Crystal, System, Theory, Remark, Result
amorphous InGaZnO4, "O atom (bonded to 2 In and 1 Ga; 3.42 Å from the defect) at an O vacancy holding two H (charge 0; as two H on metals; the missing O was bonded to 1 In and 2 Ga; nearest metals Ga at 2.0 Å, Ga at 2.0 Å, In at 2.4 Å, Zn at 2.9 Å and Zn at 3.0 Å)", r2SCAN, not checked against measurements; a learned potential made the glass; with the core hole its sign may differ, "O 1s binding energy shift in the initial-state approximation, relative to the O mean in the pristine film -0.38 eV; initial-state O 1s core-level binding energy shift relative to the same atom in the defect-free structure 0.20 eV"
"O-precovered Ru(0001) (0.25 ML, hcp sites, 2×2)", "C atom (bonded to 3 H and N; one of 2 alike) of intact adsorbed SiMe3(NMe2), surface coverage 0.99 nm⁻²", r2SCAN ΔSCF on r2SCAN+rVV10 geometries, not checked against measurements, "C 1s BE shift from C attached to 3 H and one N in TMSDMA vapor, after addition of the adsorbate-free substrate's work function -0.73 eV; initial-state contribution to the C 1s core-level shift relative to C bonded to 3 H and N in gas-phase SiMe3(NMe2), with the work function of the adsorbate-free surface added 1.34 eV; core-hole screening contribution to the C 1s BE shift with respect to C bonded to 3 H and one N in the free Me3SiNMe2 molecule, with the pre-adsorption work function added -2.07 eV"